r2SCAN run on Pt4CuGa (C2/m) finished: shear modulus = 67.7 GPa, modulus of elasticity = 185 GPa, Poisson's coefficient ν = 0.37, density = 17.6 g/cm3, hydrostatic bulk modulus = 232 GPa, universal elastic anisotropy (A_U) = 0.72